Computed values

HSE06 + one-dimensional multiphonon theory gives a hydrogen interstitial complexed with a hydrogen interstitial in m-hafnium dioxide (net spin 1 μB at charge +1 and 0 μB at charge 0, in a metastable form at charge +1) (remark: one charge is never the lowest (negative U); one vibration describes it poorly; the host also self-traps holes; from an extrapolated curve; other routes probably dominate; such values missed their lab check badly, and real capture can be far faster) a direct non-radiative multiphonon capture cross-section for holes at 300 K, defect initially in charge state 0 of 8.6e-19 cm², a direct non-radiative multiphonon capture cross-section for holes at 150 K, defect initially in charge state 0 of 8e-19 cm², a direct non-radiative multiphonon capture cross-section for holes at 450 K, defect initially in charge state 0 of 1.2e-18 cm², a nonradiative hole capture coefficient at 300 K, direct multiphonon emission, for a centre initially in charge state 0 of 5.7e-12 cm³/s and an E_a of the hole-capture cross-section σ_p(T) around 300 K (initial charge state q = 0) of 0.02 eV.